CaPdAlSi2 (I-4m2); MACE-MPA-0 (machine-learned potential); lowest optical phonon at the zone centre (negative if imaginary) 68.48 cm⁻¹
Cs4HgP2 (R-3m); SevenNet-l3i5 (machine-learned potential); lowest optical phonon at the zone centre (negative if imaginary) 25.35 cm⁻¹
AuCu3Al2 (I4_1/amd); EAM (force field); lowest optical phonon at the zone centre (negative if imaginary) 54.27 cm⁻¹
ScCo4Sn2Ge4 (I-42m); DFT (PBEsol); lowest optical phonon at the zone centre (negative if imaginary) 66.25 cm⁻¹
Ti3Pd4 (I4/mmm); DFT (PBEsol); lowest optical phonon at the zone centre (negative if imaginary) 81.20 cm⁻¹
MoPt3Ni3 (P6_3/m); EAM (force field); lowest optical phonon at the zone centre (negative if imaginary) 59.12 cm⁻¹
MnFe2Co (P-6m2); MEAM (force field); lowest optical phonon at the zone centre (negative if imaginary) 85.10 cm⁻¹
Cu2VS4 (P-42m); DFT-LDA; lowest optical phonon at the zone centre (negative if imaginary) 83.79 cm⁻¹
CoCu5Al (R3m); DFT (PBEsol); lowest optical phonon at the zone centre (negative if imaginary) 57.42 cm⁻¹
ZrCuSn (P6_3mc); MACE-MPA-0 (machine-learned potential); lowest optical phonon at the zone centre (negative if imaginary) 112.1 cm⁻¹
Ru2GeSi (Fm-3m); DFT (PBEsol); lowest optical phonon at the zone centre (negative if imaginary) 189.5 cm⁻¹
Ru2Co2NiSi10 (C2/m); PET-OMat-S (machine-learned potential); lowest optical phonon at the zone centre (negative if imaginary) 105.0 cm⁻¹